Calculated properties

Task: estimate the HSE06-D3(BJ)//r²SCAN+rVV10 result for the reaction OH* + EtSH → SEt* + H2O (surface group's replacement) on hydroxylated m-ZrO2(-111) with 4.5 bridging OH groups per nm² (1.33 nm² cell) (remark: not checked against measurements).
Answer: adsorption energy before reaction (negative if bound) -1.04 eV

Task: estimate the HSE06-D3(BJ)//r²SCAN+rVV10 result for the etch step (*O)3SiF + COF2(g) → (*O)2SiF2 + *OCOF (COF2 breaking the Si-O back bond) on α-cristobalite SiO2(101) surface with a coverage of 4.9 F/nm² (1.63 nm² cell) (remark: not checked against measurements).
Answer: adsorption energy before reaction (negative if bound) -0.24 eV, reaction energy (from the separated reactants to the product) 0.35 eV and reaction energy (from the separated reactants to the product, at the best site found) 0.31 eV

Q: What does HSE06-D3(BJ)//r²SCAN+rVV10 with a CCSD(T) cluster correction give for the reaction SiH3Cl(g) → SiH2Cl* + H* (dissociative adsorption) at the two atoms of one dimer (bare Si and bare Si) on Si(001)-(2×1) with all other surface sites capped by H (2.36 nm² cell) (remark: not checked against measurements)?
A: The adsorption energy before reaction (negative if bound) is -0.34 eV and the reaction energy (from the separated reactants to the product) is -2.43 eV.

Task: estimate the ωB97M-V//r²SCAN+rVV10 with a CCSD(T) cluster correction result for the reaction SiH2(g) + CH3* → CH2(SiH3)* (insertion in a surface bond) at a surface Si atom on otherwise H-saturated 4H-SiC(0001) (a neighbouring Si bears H, 0.98 nm² cell) (remark: not checked against measurements; a structure isn't fully relaxed).
Answer: adsorption energy before reaction (negative if bound) -0.23 eV and reaction energy (from the separated reactants to the product) -2.34 eV

Task: estimate the r²SCAN+rVV10 result for the reaction SiH4(g) → SiH3* + H* (dissociative adsorption; SiH3 goes to the Al adatom and H to the Al rest atom) at an adatom and the nearest rest atom (bare Al and bare Al) on clean AlN(0001) slab with Al adatoms in 2×2 periodicity (1.00 nm² cell) (remark: not checked against measurements).
Answer: adsorption energy before reaction (negative if bound) -0.58 eV

Task: estimate the r²SCAN+rVV10 result for the reaction O-H* + SiMe3(NMe2) → O-SiMe3* + HNMe2 (first ligand exchange) on hydroxylated (111) surface of MgO with 13.1 bridging OH nm⁻² (0.91 nm² cell) (remark: not checked against measurements).
Answer: adsorption energy before reaction (negative if bound) -0.61 eV

Q: What does RPBE//r²SCAN+rVV10 give for the etch step (*NH)2(*O)SiF + H2O(g) → (*NH)(*O)SiF(OH) + *NH2 (H2O breaking the Si-N back bond) on amorphous Si2N2O with NH2, OH and NH surface densities of 1.7, 3.4 and 3.4 nm⁻², respectively (at the Si that starts bonded to F at 1.59, O at 1.64, N at 1.69 and N at 1.71 Å, whose 1.71 Å bond breaks, 1.18 nm² cell) (remark: not checked against measurements; one patch of a glass that a learned potential made; one site of one small amorphous model; the surface is metastable, as it has a lower form)?
A: The adsorption energy before reaction (negative if bound) is -0.06 eV.

Q: What does r²SCAN+rVV10 give for the reaction PH3(g) + H* → PH2* + H2(g) (exchange with a surface group; the two bonds swap partners) at a surface Si atom on Si(001)-(2×1)-H surface, one P atom located just below the surface reaction site (2.36 nm² cell) (remark: not checked against measurements)?
A: The adsorption energy before reaction (negative if bound) is -0.22 eV, the reaction energy (from the separated reactants to the separated products) is -0.29 eV, the reaction energy (from the separated reactants to the adsorbed products, before desorption) is -0.31 eV and the desorption energy of the gaseous product is 0.02 eV.

Q: What does r²SCAN+rVV10 give for the reaction N-H* + SiMe2(NMe2)2 → N-SiMe(NMe2)2* + CH4 (first ligand exchange) on β-Si3N4(0001) terminated with 6.0 NH2 and 6.0 NH groups per nm² (1.50 nm² cell) (remark: not checked against measurements)?
A: The adsorption energy before reaction (negative if bound) is -0.60 eV, the reaction energy (from the separated reactants to the separated products) is -1.12 eV, the reaction energy (from the separated reactants to the adsorbed products, before desorption) is -1.33 eV and the desorption energy of the gaseous product is 0.21 eV.

Task: estimate the r²SCAN+rVV10 result for the etch step CH2F2(g) → CH2F (on 1 O and 1 Ti) + F (on 1 Ti) (CH2F2 breaking its C-F bond) on (110)-oriented rutile TiO2 with a bare surface (1.15 nm² cell) (remark: not checked against measurements; sensitive to the slab's thickness).
Answer: adsorption energy before reaction (negative if bound) -0.82 eV and reaction energy (from the separated reactants to the product) -2.02 eV

Task: estimate the r²SCAN+rVV10 result for the reaction BCl3(g) + H* → BCl2* + HCl(g) (exchange with a surface group; the two bonds swap partners) at a surface Ge atom next to Si on hydrogen-passivated silicon (001) surface with 2×1 periodicity (2.36 nm² cell) (remark: not checked against measurements).
Answer: adsorption energy before reaction (negative if bound) -0.25 eV, reaction energy (from the separated reactants to the separated products) 0.53 eV, reaction energy (from the separated reactants to the adsorbed products, before desorption) 0.35 eV and desorption energy of the gaseous product 0.19 eV

Task: estimate the rev-vdW-DF2//r²SCAN+rVV10 result for the etch step (*Ge)2(*GeBr)GeBr + HBr(g) → (*Ge)(*GeBr)GeBr2 + *GeH (HBr breaking the Ge-Ge back bond) on Ge(100)-(2×1):Br with one Br per dimer atom (1.28 nm² cell) (remark: not checked against measurements).
Answer: adsorption energy before reaction (negative if bound) -0.20 eV and reaction energy (from the separated reactants to the product) 0.40 eV